Calculations on Mg2SnSiN4 (space group I-42m) with DFT (r2SCAN) yield a B_0 of 164 GPa.
With DFT (r2SCAN), we obtain for sodium zinc orthosilicate (Na2ZnSiO4) (space group C222_1) a B_0 of 78 GPa.
With r²SCAN+rVV10, we obtain for CdIn5O8 (space group F-43m) a B_0 of 151 GPa.
With r²SCAN+rVV10, we obtain for YPt2CdBi2 (space group I-42d) a B_0 of 99 GPa.
With r²SCAN+rVV10, we obtain for KRhSe2 (space group R-3m) a B_0 of 62 GPa.
With r²SCAN+U, we obtain for Cr3O5 (space group C2/c) a B_0 of 214 GPa.
Calculations on Li2V3Se4 (space group P-3m1) with DFT (r2SCAN) yield a B_0 of 66 GPa.
Calculations on Ag2CuVO4 (space group P1) with r²SCAN+rVV10 yield a B_0 of 91 GPa.
Calculations on ZrTi2O6 (space group P1) with r²SCAN+rVV10 yield a B_0 of 150 GPa.
With DFT (r2SCAN), we obtain for BaSrLa2O4 (space group P4/mmm) a B_0 of 109 GPa.
With r²SCAN+rVV10, we obtain for PdSeS (space group P2_12_12_1) a B_0 of 49 GPa.
With DFT (PBEsol), we obtain for CaCu2Al (space group Pna2_1) a B_0 of 78 GPa.